Cu2Sb (P4/nmm) / GGA-PBEsol (remark: not checked against measurements) / product ρλ of resistivity and mean free path (constant mean free path, along a): 10.5 ×10⁻¹⁶ Ω m² / product ρλ of resistivity and mean free path (constant mean free path, along c): 12.6 ×10⁻¹⁶ Ω m² / product ρλ of resistivity and mean free path (constant mean free path, averaged over directions): 11.1 ×10⁻¹⁶ Ω m²
ZrSi2-type hafnium disilicide, at the r2SCAN equilibrium geometry, lattice constants ordered c < a < b / LAK / product ρλ of resistivity and mean free path (constant mean free path, along a): 19.6 ×10⁻¹⁶ Ω m² / product ρλ of resistivity and mean free path (constant mean free path, along b): 40.2 ×10⁻¹⁶ Ω m² / product ρλ of resistivity and mean free path (constant mean free path, along c): 15.9 ×10⁻¹⁶ Ω m² / product ρλ of resistivity and mean free path (constant mean free path, from the conductivity's mean over directions): 21.6 ×10⁻¹⁶ Ω m²
Y2B3C2 (Cmmm), r2SCAN structure, axes a < c < b / r²SCAN + spin-orbit coupling / product ρλ of resistivity and mean free path (constant mean free path, along a): 15.5 ×10⁻¹⁶ Ω m² / product ρλ of resistivity and mean free path (constant mean free path, along b): 10.2 ×10⁻¹⁶ Ω m² / product ρλ of resistivity and mean free path (constant mean free path, along c): 17.5 ×10⁻¹⁶ Ω m² / product ρλ of resistivity and mean free path (constant mean free path, from the conductivity's mean over directions): 13.7 ×10⁻¹⁶ Ω m²
Y2Ni2Sn (Immm), r2SCAN structure, axes a < b < c / r²SCAN + spin-orbit coupling / product ρλ of resistivity and mean free path (constant mean free path, along a): 13.9 ×10⁻¹⁶ Ω m² / product ρλ of resistivity and mean free path (constant mean free path, along b): 21.7 ×10⁻¹⁶ Ω m² / product ρλ of resistivity and mean free path (constant mean free path, along c): 14.5 ×10⁻¹⁶ Ω m² / product ρλ of resistivity and mean free path (constant mean free path, from the conductivity's mean over directions): 16.1 ×10⁻¹⁶ Ω m²
BaCu2As2 (I4/mmm), r2SCAN structure / r²SCAN / product ρλ of resistivity and mean free path (constant mean free path, along a): 12.9 ×10⁻¹⁶ Ω m² / product ρλ of resistivity and mean free path (constant mean free path, along c): 23.8 ×10⁻¹⁶ Ω m² / product ρλ of resistivity and mean free path (constant mean free path, from the conductivity's mean over directions): 15.2 ×10⁻¹⁶ Ω m²
NbRuB (Pmma), r2SCAN structure, axes b < c < a / r²SCAN / product ρλ of resistivity and mean free path (constant mean free path, along a): 23.0 ×10⁻¹⁶ Ω m² / product ρλ of resistivity and mean free path (constant mean free path, along b): 7.94 ×10⁻¹⁶ Ω m² / product ρλ of resistivity and mean free path (constant mean free path, along c): 34.7 ×10⁻¹⁶ Ω m² / product ρλ of resistivity and mean free path (constant mean free path, from the conductivity's mean over directions): 15.1 ×10⁻¹⁶ Ω m²
CsCl-type PdIn / r²SCAN + spin-orbit coupling (remark: not checked against measurements) / product ρλ of resistivity and mean free path (constant mean free path): 9.06 ×10⁻¹⁶ Ω m²
tetragonal Hf4NiP (P4/mcc), structure optimized with r2SCAN / GGA-PBEsol / product ρλ of resistivity and mean free path (constant mean free path, along a): 20.8 ×10⁻¹⁶ Ω m² / product ρλ of resistivity and mean free path (constant mean free path, along c): 12.9 ×10⁻¹⁶ Ω m² / product ρλ of resistivity and mean free path (constant mean free path, from the conductivity's mean over directions): 17.3 ×10⁻¹⁶ Ω m²
cubic Li2PtSb (F-43m), structure optimized with r2SCAN / r²SCAN + spin-orbit coupling / product ρλ of resistivity and mean free path (constant mean free path): 12.3 ×10⁻¹⁶ Ω m²
orthorhombic YPtGe (Pnma), relaxed using the r2SCAN functional, b the shortest axis and c the longest / r²SCAN + spin-orbit coupling / product ρλ of resistivity and mean free path (constant mean free path, along a): 24.0 ×10⁻¹⁶ Ω m² / product ρλ of resistivity and mean free path (constant mean free path, along b): 12.0 ×10⁻¹⁶ Ω m² / product ρλ of resistivity and mean free path (constant mean free path, along c): 27.2 ×10⁻¹⁶ Ω m² / product ρλ of resistivity and mean free path (constant mean free path, from the conductivity's mean over directions): 18.6 ×10⁻¹⁶ Ω m²
hexagonal CaPd2Al3 (P6/mmm), structure optimized with r2SCAN / r²SCAN / product ρλ of resistivity and mean free path (constant mean free path, along a): 21.4 ×10⁻¹⁶ Ω m² / product ρλ of resistivity and mean free path (constant mean free path, along c): 12.7 ×10⁻¹⁶ Ω m² / product ρλ of resistivity and mean free path (constant mean free path, from the conductivity's mean over directions): 17.5 ×10⁻¹⁶ Ω m²
monoclinic La4B2CI5 (C2/m), r2SCAN-optimized geometry with lattice parameters b < c < a / GGA-PBEsol (remark: without dispersion, so weakly bound layers or chains may lie too far apart) / product ρλ of resistivity and mean free path (constant mean free path, from the conductivity's mean over directions): 117 ×10⁻¹⁶ Ω m²
hexagonal La3MgBi5 (P6_3/mcm), structure optimized with r2SCAN / LAK (remark: without dispersion, so weakly bound layers or chains may lie too far apart) / product ρλ of resistivity and mean free path (constant mean free path, along a): 37.2 ×10⁻¹⁶ Ω m² / product ρλ of resistivity and mean free path (constant mean free path, along c): 22.5 ×10⁻¹⁶ Ω m² / product ρλ of resistivity and mean free path (constant mean free path, from the conductivity's mean over directions): 30.5 ×10⁻¹⁶ Ω m²
hexagonal SrAg5 (P6/mmm) / HSE (remark: not checked against measurements) / product ρλ of resistivity and mean free path (constant mean free path, along a): 14.9 ×10⁻¹⁶ Ω m² / product ρλ of resistivity and mean free path (constant mean free path, along c): 8.34 ×10⁻¹⁶ Ω m² / product ρλ of resistivity and mean free path (constant mean free path, averaged over directions): 11.8 ×10⁻¹⁶ Ω m²
Pd3S (Cmcm), r2SCAN structure, axes b < c < a / HSE / product ρλ of resistivity and mean free path (constant mean free path, along a): 18.8 ×10⁻¹⁶ Ω m² / product ρλ of resistivity and mean free path (constant mean free path, along b): 43.9 ×10⁻¹⁶ Ω m² / product ρλ of resistivity and mean free path (constant mean free path, along c): 39.2 ×10⁻¹⁶ Ω m² / product ρλ of resistivity and mean free path (constant mean free path, from the conductivity's mean over directions): 29.6 ×10⁻¹⁶ Ω m²
padmaite (BiPdSe), structure optimized with r2SCAN / r²SCAN / product ρλ of resistivity and mean free path (constant mean free path): 27.4 ×10⁻¹⁶ Ω m²
orthorhombic Li2La2Ge3 (Cmcm), at the r2SCAN equilibrium geometry, lattice constants ordered a < c < b / GGA-PBEsol / product ρλ of resistivity and mean free path (constant mean free path, along a): 52.2 ×10⁻¹⁶ Ω m² / product ρλ of resistivity and mean free path (constant mean free path, along b): 137 ×10⁻¹⁶ Ω m² / product ρλ of resistivity and mean free path (constant mean free path, along c): 54.5 ×10⁻¹⁶ Ω m² / product ρλ of resistivity and mean free path (constant mean free path, from the conductivity's mean over directions): 66.9 ×10⁻¹⁶ Ω m²
cubic V3Ga2N (P4_132), structure optimized with r2SCAN / LAK (remark: a lower, magnetic state may exist) / product ρλ of resistivity and mean free path (constant mean free path): 46.0 ×10⁻¹⁶ Ω m²
hexagonal Zr4Al3 (P6/mmm) / HSE (remark: not checked against measurements) / product ρλ of resistivity and mean free path (constant mean free path, along a): 26.5 ×10⁻¹⁶ Ω m² / product ρλ of resistivity and mean free path (constant mean free path, along c): 12.5 ×10⁻¹⁶ Ω m² / product ρλ of resistivity and mean free path (constant mean free path, averaged over directions): 19.3 ×10⁻¹⁶ Ω m²
cubic AuGa2 (Fm-3m) / HSE (remark: not checked against measurements) / product ρλ of resistivity and mean free path (constant mean free path): 10.5 ×10⁻¹⁶ Ω m²
tetragonal LuPd2Si2 (I4/mmm), structure optimized with r2SCAN / r²SCAN / product ρλ of resistivity and mean free path (constant mean free path, along a): 14.5 ×10⁻¹⁶ Ω m² / product ρλ of resistivity and mean free path (constant mean free path, along c): 7.46 ×10⁻¹⁶ Ω m² / product ρλ of resistivity and mean free path (constant mean free path, from the conductivity's mean over directions): 11.0 ×10⁻¹⁶ Ω m²
hexagonal Re2C (P6_3/mmc) / GGA-PBEsol (remark: not checked against measurements) / product ρλ of resistivity and mean free path (constant mean free path, along a): 15.7 ×10⁻¹⁶ Ω m² / product ρλ of resistivity and mean free path (constant mean free path, along c): 6.60 ×10⁻¹⁶ Ω m² / product ρλ of resistivity and mean free path (constant mean free path, averaged over directions): 10.8 ×10⁻¹⁶ Ω m²
hexagonal ScCuGe (P-62m), structure optimized with r2SCAN / GGA-PBEsol / product ρλ of resistivity and mean free path (constant mean free path, along a): 71.4 ×10⁻¹⁶ Ω m² / product ρλ of resistivity and mean free path (constant mean free path, along c): 31.1 ×10⁻¹⁶ Ω m² / product ρλ of resistivity and mean free path (constant mean free path, from the conductivity's mean over directions): 49.9 ×10⁻¹⁶ Ω m²
rhombohedral Na5Sn2 (R-3m), structure optimized with r2SCAN / r²SCAN / product ρλ of resistivity and mean free path (constant mean free path, along a): 31.1 ×10⁻¹⁶ Ω m² / product ρλ of resistivity and mean free path (constant mean free path, along c): 49.2 ×10⁻¹⁶ Ω m² / product ρλ of resistivity and mean free path (constant mean free path, from the conductivity's mean over directions): 35.4 ×10⁻¹⁶ Ω m²
cubic MgCu4In (F-43m) / r²SCAN + spin-orbit coupling (remark: not checked against measurements) / product ρλ of resistivity and mean free path (constant mean free path): 8.66 ×10⁻¹⁶ Ω m²
parkerite (Ni3Bi2S2), DFT structure at the r2SCAN level, a axis longest and c shortest / r²SCAN / product ρλ of resistivity and mean free path (constant mean free path, from the conductivity's mean over directions): 21.5 ×10⁻¹⁶ Ω m²
cubic ordered Mg0.5Cd0.5Ag (Fm-3m), structure optimized with r2SCAN / r²SCAN / product ρλ of resistivity and mean free path (constant mean free path): 9.37 ×10⁻¹⁶ Ω m²
Os (P63/mmc), r2SCAN structure / LAK / product ρλ of resistivity and mean free path (constant mean free path, along a): 6.82 ×10⁻¹⁶ Ω m² / product ρλ of resistivity and mean free path (constant mean free path, along c): 4.40 ×10⁻¹⁶ Ω m² / product ρλ of resistivity and mean free path (constant mean free path, from the conductivity's mean over directions): 5.76 ×10⁻¹⁶ Ω m²
trigonal Y2CH2 (P-3m1), structure optimized with r2SCAN / LAK (remark: its Fermi surface is small, so slight doping could change this greatly) / product ρλ of resistivity and mean free path (constant mean free path, along a): 326 ×10⁻¹⁶ Ω m² / product ρλ of resistivity and mean free path (constant mean free path, along c): 239 ×10⁻¹⁶ Ω m² / product ρλ of resistivity and mean free path (constant mean free path, from the conductivity's mean over directions): 291 ×10⁻¹⁶ Ω m²
TaIrSi (Pnma), r2SCAN structure, axes b < a < c / HSE / product ρλ of resistivity and mean free path (constant mean free path, along a): 57.6 ×10⁻¹⁶ Ω m² / product ρλ of resistivity and mean free path (constant mean free path, along b): 38.2 ×10⁻¹⁶ Ω m² / product ρλ of resistivity and mean free path (constant mean free path, along c): 61.5 ×10⁻¹⁶ Ω m² / product ρλ of resistivity and mean free path (constant mean free path, from the conductivity's mean over directions): 50.1 ×10⁻¹⁶ Ω m²
D024 HfPd3, structure optimized with r2SCAN / r²SCAN + spin-orbit coupling / product ρλ of resistivity and mean free path (constant mean free path, along a): 47.5 ×10⁻¹⁶ Ω m² / product ρλ of resistivity and mean free path (constant mean free path, along c): 28.5 ×10⁻¹⁶ Ω m² / product ρλ of resistivity and mean free path (constant mean free path, from the conductivity's mean over directions): 38.9 ×10⁻¹⁶ Ω m²
hexagonal Ru2B3 (P6_3/mmc) / RPBE (remark: not checked against measurements) / product ρλ of resistivity and mean free path (constant mean free path, along a): 13.4 ×10⁻¹⁶ Ω m² / product ρλ of resistivity and mean free path (constant mean free path, along c): 19.8 ×10⁻¹⁶ Ω m² / product ρλ of resistivity and mean free path (constant mean free path, averaged over directions): 15.0 ×10⁻¹⁶ Ω m²